First-principles data

[OFR2] Hf2ReS3Se3 [Cm]: near-Fermi-level density of states (DOS, window half-width ≈ 0.2 eV) = 0.200 states/eV per atom
[r2SCANh] ZnHfO3 [R-3], on the lattice of ZnTiO3: calculated direct gap Eg,dir = 5.905 eV